{"compound": "N interstitial in a stack of monoclinic HfO₂(010) between two Mo(110) electrodes", "system": "1.4 Å from the terminating plane of the electrode at interface 1, density per area 9.4×10¹³ cm⁻²", "method": "DFT-PBEsol", "remark": "one site in one model", "number of Bader electrons that the electrode gains from the defect": -1.15, "Bader charge of the N atom [e]": -1.56}
{"compound": "O_i in an W(110)/a-HfO₂/W(110) stack", "system": "1.2 Å from the terminating plane of the electrode at interface 1, density per area 8.8×10¹³ cm⁻²", "method": "DFT-PBEsol", "remark": "one site in one model", "number of Bader electrons that the electrode gains from the defect": -1.03, "Bader charge of the O atom [e]": -1.21}